Computed values

NH3 on β-Si3N4(0001) with 6.0 Si-H and 6.0 NH per nm² (coverage 0.67 × 10¹⁴ cm⁻², molecular state) was studied in r2SCAN+rVV10, where its shortest nonbonded N···H distance between adsorbate N and surface H equals 2.51 Å and its largest Δr(N–H) upon adsorption equals 0.002 Å.
SiMe3(NMe2) adsorbed on Si(111), with one H on each top Si atom (coverage 0.87 × 10¹⁴ cm⁻², molecular state) was studied in r2SCAN+rVV10, where its shortest nonbonded N···H distance between adsorbate N and surface H equals 2.38 Å.